Calculated properties

[SevenNet-l3i5 (machine-learned potential)] ZrRu₃B (space group Pm3̄m, no. 221): shear modulus (Hill average) = 66.96 GPa, Young's modulus (Hill average) = 183.5 GPa, elastic constant C11 = 344.0 GPa, elastic constant C12 = 181.7 GPa, elastic constant C44 = 58.89 GPa, Poisson's ratio (Hill average) = 0.370
[GFN1-xTB (tight binding)] Ga5P2As2Sb (space group R3m): shear modulus (Hill average) = 26.85 GPa, Young's modulus (Hill average) = 70.22 GPa, elastic constant C11 = 99.03 GPa, elastic constant C12 = 47.15 GPa, elastic constant C13 = 34.19 GPa, elastic constant C33 = 119.1 GPa
[PET-MAD-S 1.6 (machine-learned potential)] Ta2NbAsP2 (space group Amm2): shear modulus (Hill average) = 110.8 GPa, Young's modulus (Hill average) = 273.1 GPa, Poisson's ratio (Hill average) = 0.232, longitudinal speed of sound in a polycrystal = 5.635 km/s, transverse speed of sound in a polycrystal = 3.327 km/s, elastic Debye temperature = 432.3 K
[PET-OMat-S (machine-learned potential)] W3Ag (space group Immm): shear modulus (Hill average) = 74.25 GPa, Young's modulus (Hill average) = 201.2 GPa, Poisson's ratio (Hill average) = 0.355, longitudinal speed of sound in a polycrystal = 4.456 km/s, transverse speed of sound in a polycrystal = 2.114 km/s, elastic Debye temperature = 278.3 K